{"compound": "C5H12N2S", "space_group": "P21/c", "system": "at 0.5 GPa", "method": "HSE06+D3(BJ)", "remark": "doubtful: the cell isn't fully relaxed", "wavenumber of the lowest-lying optical phonon at the Brillouin zone centre (negative if imaginary) [1/cm]": 41.58}